* HfZn2Ge2 [Cmcm]: r2SCAN ε_2^inter(3 eV) 22, ε_2^inter(5 eV) 10
* Ca3Ni2Al7 [R-3m]: r2SCAN ε_2^inter(3 eV) 15, ε_2^inter(5 eV) 6.2
* SrCaSn [P63/mmc]: r2SCAN ε_2^inter(0.5 eV) 0.52, ε_2^inter(0.75 eV) 1.8, ε_2^inter(1 eV) 4.1, ε_2^inter(1.25 eV) 9.1, ε_2^inter(1.5 eV) 14, ε_2^inter(2 eV) 23
* VRuRhGe [I-4m2]: r2SCAN ε_2^inter(3 eV) 30, ε_2^inter(5 eV) 10
* YZrSi2 [Pmc21]: r2SCAN ε_2^inter(3 eV) 15, ε_2^inter(5 eV) 10
* CaAu4InGa2 [R-3m]: r2SCAN ε_2^inter(3 eV) 7.7, ε_2^inter(5 eV) 4.0
* Y2HfZn6 [P6/mmm]: r2SCAN ε_2^inter(3 eV) 6.9, ε_2^inter(5 eV) 10
* Rh4IrPd [P4/mmm]: r2SCAN ε_2^inter(3 eV) 14, ε_2^inter(5 eV) 4.0
* Mg3NiGa3 [C2/m]: r2SCAN ε_2^inter(0.5 eV) 73, ε_2^inter(0.75 eV) 35, ε_2^inter(1 eV) 29, ε_2^inter(1.25 eV) 28, ε_2^inter(1.5 eV) 21, ε_2^inter(2 eV) 16
* Zn4InSn [F-43m]: r2SCAN ε_2^inter(3 eV) 3.6, ε_2^inter(5 eV) 0.83
* SrYPd2P2 [P-3m1]: r2SCAN ε_2^inter(3 eV) 5.4, ε_2^inter(5 eV) 6.1
* Ta3NbZn8 [P3m1]: r2SCAN ε_2^inter(0.5 eV) 79, ε_2^inter(0.75 eV) 44, ε_2^inter(1 eV) 40, ε_2^inter(1.25 eV) 40, ε_2^inter(1.5 eV) 34, ε_2^inter(2 eV) 19
* Ni3AlGe [P-1]: r2SCAN ε_2^inter(3 eV) 10, ε_2^inter(5 eV) 12
* AuInZrTe3 [Cmcm]: r2SCAN+rVV10 ε_2^inter(0.5 eV) 8.3, ε_2^inter(0.75 eV) 12, ε_2^inter(1 eV) 11, ε_2^inter(1.25 eV) 16, ε_2^inter(1.5 eV) 20, ε_2^inter(2 eV) 20
* CuZnS2 [P-4m2]: r2SCAN ε_2^inter(3 eV) 0.31, ε_2^inter(5 eV) 2.4
* Zr4NSe5 [C2/m]: r2SCAN ε_2^inter(0.5 eV) 6.9, ε_2^inter(0.75 eV) 3.6, ε_2^inter(1 eV) 5.5, ε_2^inter(1.25 eV) 7.9, ε_2^inter(1.5 eV) 8.9, ε_2^inter(2 eV) 16
* Y3Rh9Sn3B2 [P-62m]: r2SCAN ε_2^inter(0.5 eV) 28, ε_2^inter(0.75 eV) 32, ε_2^inter(1 eV) 37, ε_2^inter(1.25 eV) 32, ε_2^inter(1.5 eV) 26, ε_2^inter(2 eV) 20
* TiPd3Zn2 [P4/mmm]: r2SCAN ε_2^inter(3 eV) 16, ε_2^inter(5 eV) 7.5
* Sc2NiRh [P4/mmm]: r2SCAN ε_2^inter(3 eV) 9.1, ε_2^inter(5 eV) 12
* Mg6PdPt5 [Cmmm]: r2SCAN ε_2^inter(0.5 eV) 20, ε_2^inter(0.75 eV) 21, ε_2^inter(1 eV) 24, ε_2^inter(1.25 eV) 23, ε_2^inter(1.5 eV) 21, ε_2^inter(2 eV) 15
* Ni3Sb [Pm-3m]: r2SCAN ε_2^inter(0.5 eV) 22, ε_2^inter(0.75 eV) 16, ε_2^inter(1 eV) 30, ε_2^inter(1.25 eV) 52, ε_2^inter(1.5 eV) 42, ε_2^inter(2 eV) 18
* TiPt5Sb [P4/mmm]: r2SCAN ε_2^inter(3 eV) 23, ε_2^inter(5 eV) 6.7
* Sc2MgHfN [P4/mmm]: r2SCAN ε_2^inter(0.5 eV) 8.3, ε_2^inter(0.75 eV) 19, ε_2^inter(1 eV) 20, ε_2^inter(1.25 eV) 21, ε_2^inter(1.5 eV) 20, ε_2^inter(2 eV) 16
* Sc4NiPd2 [R-3m]: r2SCAN ε_2^inter(0.5 eV) 64, ε_2^inter(0.75 eV) 61, ε_2^inter(1 eV) 37, ε_2^inter(1.25 eV) 21, ε_2^inter(1.5 eV) 15, ε_2^inter(2 eV) 9.2